First-principles data

compound; case; theory; remark; lower limit of log10 of the uptake rate on Cu(111) over that on SiO2 (350 °C); upper limit of log10 of the uptake rate on Cu(111) over that on SiO2 (350 °C)
clean Cu(111) vs. amorphous SiO2 with 4.1 OH/nm²; "initial uptake of methoxo(methyl)bis(methylcyclopentadienyl)hafnium after the inhibitor aniline (100 Pa; a full layer wherever it stays), p_precursor = 10 Pa"; transition-state theory on r²SCAN+rVV10 (no better than guessing on published processes); "this method missed its lab check on sticking probabilities; first steps on ideal surfaces, not a film's selectivity; one patch of a glass that a learned potential made; the limits are for a further step that takes 1 s or no time; the reference surface relaxed to a lower form; the slab has a lower form; this approach missed its lab check on selectivity; uptake on Cu(111) may be too low"; -4.3; 0.0